Calculated properties

Crystal, Space group, Case, Functional, Remark, Result
amorphous Ga-Zn-O with Ga:Zn = 1:5, -, "O atom (bonded to 1 Ga and 3 Zn; 3.35 Å from the defect) at an O vacancy holding two H (charge 0; as two H on metals; the missing O was bonded to 2 Ga and 1 Zn; nearest metals Ga at 1.7 Å, Zn at 1.9 Å, Ga at 2.9 Å, Zn at 3.4 Å and Zn at 3.6 Å)", r2SCAN meta-GGA, not checked against measurements; a learned potential made the glass; includes a lasting rearrangement of the glass; with the core hole its sign may differ, O 1s XPS binding energy shift (initial-state approximation) referenced to the mean of all O sites in the defect-free film 0.30 eV; change in the atom's initial-state O 1s binding energy on introducing the defect 0.06 eV
4H-SiC, -, "arsenic substituting for silicon complexed with the carbon vacancy, 4H polytype, charge +2, spin 1/2, on the hexagonal site of C and the hexagonal site of Si, about C3v symmetry, nucleus: C with 3 Si at 1.89 to 1.90 Å and 1 As at 1.95 Å, 1.95 Å from the atom with the most spin, mean of 3 alike", r2SCAN on HSE06 geometries, in a test radical the isotropic part was over 25% off the all-electron value, isotropic ¹³C hyperfine coupling constant 18.9 MHz; ¹³C anisotropic hyperfine parameter b (A∥ = a + 2b) 5.39 MHz
GaInZnO4, R3m, "aluminum substituting for zinc, ordered model, charge +1, no free-carrier scattering, 1e20 defects/cm³", PBEsol (partly with r2SCAN force constants) + T-matrix and Boltzmann transport, "the same calculation in r2SCAN missed its lab check on dopants that give free carriers; the defect's scattering is probably a little low; the real, disordered material conducts heat much less well", mode-averaged phonon-defect scattering rate at ν = 0.5 THz 0.010 ns⁻¹; mode-averaged phonon-defect scattering rate at ν = 1 THz 0.16 ns⁻¹; mode-averaged phonon-defect scattering rate at ν = 1.5 THz 0.99 ns⁻¹; mode-averaged phonon-defect scattering rate at ν = 2 THz 4.2 ns⁻¹; mode-averaged phonon-defect scattering rate at ν = 3 THz 19 ns⁻¹; mode-averaged phonon-defect scattering rate at ν = 4 THz 36 ns⁻¹
"slab model of the orthorhombic Pca21 HfO2 (111) surface (free-standing, 5 cation layers)", -, "polar axis c, with 4 × (O replaced by NH) on each face per 45 Å² cell", r2SCAN+rVV10, not checked against measurements; includes the effect of the field from its faces' net charge, half the slab's total excess 2D stress along the 7.11 Å lattice vector (tensile positive) 1.48 N/m; excess stress per surface transverse to the 7.11 Å cell edge (positive values tensile) 2.47 N/m; magnitude of the excess shear force per unit length per face along the 7.11 Å cell edge 0.40 N/m
H_i in amorphous Ga2O3, -, "180-atom sample no. 2, Fermi level at the conduction band minimum, against ½H2", DD-PBE0, a learned potential made the glass; not checked against measurements; includes a lasting rearrangement of the glass, "E_form at the most stable site (OH beside 2 trapped e⁻, q = -1) -0.44 eV"
elementary step HF(ads) + O(ads) → OH(ads) + F(ads) on Ru(0001), -, -, r2SCAN+rVV10//rev-vdW-DF2, the same calculation in rev-vdW-DF2 missed its lab check, activation energy E_a (reference: reactants adsorbed separately) 0.14 eV
a single Ru adatom on Mo(211), -, -, r2SCAN+rVV10, the slab's magnetism may be an artefact, adatom–Mo bond length (shortest) at the lowest-barrier diffusion transition state 2.44 Å; vertical distance above the clean surface's outermost atom at the saddle of the minimum-barrier hop 1.19 Å; Bader charge at the saddle point for the most favorable hop -0.58 e; absolute Hirshfeld spin moment of the adatom at the saddle point of the easiest hop 1.01 μB
B–O bond cleavage in B(OH)2-OSi(OH)3 (a borosilicate glass cluster model) by OH⁻ in aqueous solution, -, "3 further explicit waters, etchant at 1 mol/L, associative path", PBE0-D3(BJ)/SMD//B3LYP-D4, this method missed its lab check, "ΔG‡(25 °C, largest rise from reactants or any earlier minimum) 46.6 kJ/mol; log10 k (Eyring, per bond, k in s⁻¹, 25 °C, 1 M etchant) 4.6"
splitting of a free OsOF4 molecule into neutral OsF4 and O fragments, -, -, ωB97M-V//ωB97X-D3(BJ), not checked against measurements; a ground state's spin is unsure, BDE at 0 K 4.57 eV
SiH3Cl adsorbed on the fluorinated α-Al2O3(0001) surface with a bridging F density of 15.3 nm⁻², -, "coverage 0.73 per nm², intact", r2SCAN+rVV10, -, net Bader charge of the adsorbate 0.02 e; vacuum level shift ΔE_vac due to adsorption -0.03 eV
amorphous SiN:H containing 20 at.% hydrogen (modeled as Si44N62H26), -, "reaction Si-N + NH3 → Si-NH2 + H-N of one molecule with one Si-N bond, at one 1.71 Å bond picked as typical, with the attacked Si bonded to 4 N, and the leaving N to 3 Si at angles of 111° and 131° to the bond", PBE0-D3(BJ) on r2SCAN+rVV10 geometries, the glass is a bond-switching model, "theoretical Γ-point band gap of the cell before the molecule is introduced 6.01 eV; theoretical band gap E_g of the simulation cell (Γ point, pre-reactive complex) 6.09 eV"
a-SiO2 with a low mass density, -, "one Ne atom, at one cell's lowest site, centred 3.05 Å from the nearest atom of the undisturbed glass, closest contact Ne to O 3.06 Å, at rest", r2SCAN+rVV10, the glass is a bond-switching model, "highest harmonic eigenfrequency of the guest with the glass immobilised 50 cm^-1; ω_harm of the guest (2nd highest mode, fixed host) 50 cm^-1; 3rd highest harmonic vibrational wavenumber of the guest in the rigid glass 30 cm^-1"
wurtzite Al0.67Sc0.33N(0001) thin-film capacitor with its top and bottom Ta(110) electrodes shorted together, -, "8 cation planes thick, ordered alloy with zigzag chains of the rarer cation, bcc Ta strained to fit the film, single domain, at the interface that the polarization points away from", r2SCAN+rVV10, not checked against measurements; the electrode is strained by up to 5.2%; an interface reacted, "number of contacts from film Sc to electrode Ta, normalized by interface area 13.3 per nm²; minimum d(Sc–Ta) across the interface (film Sc, electrode Ta) 2.85 Å; average Sc(film)–Ta(electrode) contact distance 3.18 Å"
bare tungsten(110), -, "reaction [C2H6N]* + Ru(EtCp)2 → EtCp* + [C2H6N]Ru(EtCp) (Ru(EtCp)2 = bis(ethylcyclopentadienyl)ruthenium) at a full inhibitor layer of bis(dimethylamino)dimethylsilane (bound by SiMe2(NMe2)2 → SiC4H12N* + C2H6N*; 1.3 per nm²), 1.48 nm² cell, gas at 10 Pa", transition-state theory on rev-vdW-DF2//r2SCAN+rVV10, "not checked against measurements; from a constrained structure, not a true saddle; the final products' energy is unknown; with estimated vibrations", "log10 of the net rate per site in s⁻¹ at 150 °C, ignoring competing reactions -48.8; log10 of the net rate per site in s⁻¹ at 250 °C, ignoring competing reactions -39.9; log10 of the net rate per site in s⁻¹ at 350 °C, ignoring competing reactions -33.7"
β-Si3N4(0001) with 6.0 OH/nm² and 6.0 NH/nm², -, "reaction O-H* + Ru(EtCp)(dmpd) → O-Ru(EtCp)* + Hdmpd (Ru(EtCp)(dmpd) = (2,4-dimethylpentadienyl)(ethylcyclopentadienyl)ruthenium), 1.50 nm² cell", HSE06-D3(BJ)//r2SCAN+rVV10, not checked against measurements; the slab has a lower form, E(adsorbed products) − E(separated reactants) -0.31 eV; energy of the separated products relative to the separated reactants 1.17 eV; product desorption energy 1.48 eV
2H-WSe2, P63/mmc, "N on Se's site, in the growth that favours it most, with chemical potentials relative to the elements of -1.03 eV for N and -0.9 eV for Se", r2SCAN+rVV10 with HSE06 band edges, not checked against measurements, ΔE_f(q = 0) with the Fermi energy at the VBM 1.52 eV; ΔE_f(q = -1) with the Fermi energy at the VBM 1.80 eV; formation energy with the Fermi level at midgap 1.05 eV